Calculated properties

- CaCuOI2 [C2/m], no spin: r2SCAN+rVV10 formation energy from the elements -1.23 eV atom⁻¹
- Sc3S4 [Cmmm]: r²SCAN formation energy from the elements -2.21 eV atom⁻¹
- ZnSn3O7 [Pmn2_1]: r²SCAN formation energy from the elements -1.81 eV atom⁻¹
- Mo3C2 [R-3c]: r²SCAN formation energy from the elements -0.07 eV atom⁻¹ [experiment: Mo3C2 (phase not stated): formation enthalpy = -64 kJ/mol]
- L12 MnPt3 [Pm-3m]: r²SCAN formation energy from the elements -0.52 eV atom⁻¹
- HfBeSi [P6_3/mmc]: PBEsol formation energy from the elements -0.70 eV atom⁻¹
- Zn2Be3Si5N10 [Pna2_1]: HSE06 formation energy from the elements -1.11 eV atom⁻¹
- V2O5 (vanadium(V) oxide) [C2/m]: r2SCAN+U+rVV10 formation energy from the elements -2.23 eV atom⁻¹ [experiment: V2O5 (Pmmn): formation enthalpy = -373 kcal/mol (298 K)]